Computed values

compound	symmetry	system	functional	distance between Mn and its nearest neighbor P in the +2 charge state [Å]	distance between Mn and its nearest neighbor P in the +1 charge state [Å]	distance between Mn and its nearest neighbor P in the 0 charge state [Å]
InAlP2	P-4m2	interstitial Mn	DFT-r2SCAN	2.41	2.40	2.30